Computed values

Q: What does TPSS give for TaBaO₃ (space group Pm3̄m)?
A: The electronic DOS in a window of about ±0.4 eV centered on the Fermi energy is 0.234 states/eV per atom.

Q: What does DFT (r2SCAN) give for Zn₃S₂Te (space group P3m1) ((0001) in-plane biaxial strain of -1.5%, no out-of-plane cell relaxation)?
A: The strain-induced change in total energy is 5.410 meV per atom and the mean in-plane stress (negative in compression) is -2.517 GPa.